Simulation summary

- TlGaS2 (space group P-6m2): DFT-LDA ΔEf -0.42 eV per atom
- HfZr2SiO8 (space group Pm): DFT (PBE) (remark: doubtful: it includes the strain energy of another functional's geometry) ΔEf -3.09 eV per atom
- ZrTiSi2 (space group Cmmm): LAK ΔEf -0.40 eV per atom
- Cd5S2SeTe2 (space group R3m): DFT-LDA ΔEf -0.44 eV per atom
- Mn3Fe5 (space group Cmm2): DFT (PBEsol) ΔEf 0.05 eV per atom
- Sn2CdZnO4 (space group Pm): MACE-MPA-0 (machine-learned potential) ΔEf -1.29 eV per atom
- Mg2Fe2SnSb (space group Pnma): DFT (PBE) ΔEf 0.02 eV per atom
- BiSbSeTe2 (space group Imm2): r2SCAN meta-GGA ΔEf -0.02 eV per atom
- CsCl-type AuZn: AM05 ΔEf -0.22 eV per atom [lab value: formation enthalpy -46.1 kJ/mol (298 K)]
- Sb2Co2Ga2O9 (space group Pbam): PBE+U ΔEf -1.76 eV per atom
- HfZr2TaO8 (space group P-4m2): SevenNet-0 (machine-learned potential) ΔEf -3.16 eV per atom
- HfV2O6 (space group C222), spins ferromagnetic: DFT-LDA (remark: doubtful: it includes the strain energy of another functional's geometry) ΔEf -2.77 eV per atom